{"compound": "MoB on a β-Ga2O3 (010) substrate", "method": "r²SCAN", "interface energy [J/m²]": 2.52}
{"compound": "Sr0.5Ca0.5SnO3/Ba0.5Pb0.5HfO3 heterojunction grown on PrScO3(001)", "method": "a dielectric-dependent hybrid with spin–orbit coupling", "hole barrier from the first layer into the second [eV]": -1.187, "calculated first layer's gap [eV]": 4.485, "calculated second layer's gap [eV]": 3.961}
{"compound": "Ge/Si(111) heterojunction with Na incorporated interstitially at the interface", "system": "1.95×10¹⁴ per cm²", "method": "r²SCAN", "segregation energy (from the interior of Si) [eV]": -0.22, "segregation energy (from the interior of Ge) [eV]": -0.06, "partition energy (inside Ge less inside Si) [eV]": -0.16}
{"compound": "MoSe2 (0001) deposited on ZnGa2O4 (111)", "method": "r²SCAN+rVV10", "work of separation [J/m²]": 0.79, "shortest distance across [Å]": 2.33, "interface dipole [eV]": -0.71}
{"compound": "BeS (110) deposited on HfS3 (001)", "method": "r²SCAN+rVV10", "work of separation [J/m²]": 0.30, "shortest distance across [Å]": 2.89, "interface dipole [eV]": 0.71}
{"compound": "Te_N substitutional defect at the interface between Pt(311) and GaN(10-10)", "system": "2.02×10¹⁴ per cm²", "method": "r²SCAN", "remark": "a lone dopant may differ; an idealized interface; this method failed its lab check on Si and Ge", "energy relative to the main interface site (in place of N, in the interior of GaN) [eV]": 5.25, "energy relative to the main interface site (in place of N, in the sixth atomic layer of GaN) [eV]": 4.78, "energy relative to the main interface site (in place of N, in the third atomic layer of GaN) [eV]": 2.71, "energy relative to the main interface site (in place of N, in the first atomic layer of GaN) [eV]": 0.58, "energy relative to the main interface site (in place of N, in the interface) [eV]": 0.00}
{"compound": "SrGe on 4H-SiC(0001)", "method": "r²SCAN", "interface energy [J/m²]": 1.95}
{"compound": "Ti on a CdTe (110) substrate", "measured": "Ti on CdTe: Schottky barrier for holes 1.15 eV", "method": "r²SCAN with HSE06 band edges", "remark": "this method failed a lab check: a barrier's change between two contacts on one III–V crystal; this method failed a lab check: a barrier's change between two nitrides or other such compounds on Si or Ge", "electron barrier [eV]": -0.15, "hole barrier [eV]": 1.39}
{"compound": "Ag/Si junction, Ag(111) on Si(111), with substitutional In on the Si site at the interface", "system": "0.65×10¹⁴ per cm²", "method": "r²SCAN", "remark": "another sort of site lies lower; an idealized interface; this method failed its lab check", "segregation energy (from the interior of Si) [eV]": -0.82, "shift of the electron barrier (doped less clean) [eV]": -0.01}
{"compound": "hexagonal BN (0001) deposited on RuAl (111)", "method": "r²SCAN+rVV10", "remark": "an idealized interface; this method failed its lab check", "inverse interface capacitance with frozen ions [m²/F]": -5.6, "added equivalent oxide thickness with frozen ions [Å]": -1.9}
{"compound": "hexagonal C (0001) deposited on PbTi3O7 (001)", "method": "r²SCAN+rVV10", "shortest distance across [Å]": 3.06, "interface dipole [eV]": -0.20}
{"compound": "ZrGe (110) deposited on ZnSe (110)", "method": "r²SCAN+rVV10", "shortest distance across [Å]": 2.46, "interface dipole [eV]": -0.89}